Crystal & Symmetry & Functional & Bulk modulus B$_0$ [GPa] \\
\hline
MgCu5Ge2 & P4/mmm & DFT (r2SCAN) & 110 \\
Ti5Ge3O & P63/mcm & DFT (r2SCAN) & 163 \\
Ba$_3$OS$_2$ & P-3m1 & r2SCAN+rVV10 & 53 \\
Ni$_2$MnF$_6$ & P-31m & r2SCAN+U & 103 \\
La$_4$O$_3$N & Cmmm & DFT (r2SCAN) & 133 \\
ThSiSe & I4/mmm & DFT (r2SCAN) & 95 \\
Sr$_2$Cu$_6$P$_5$ & I4/mmm & DFT (r2SCAN) & 99 \\
XeF$_3$ & P2$_1$/c & r2SCAN+rVV10 & 17 \\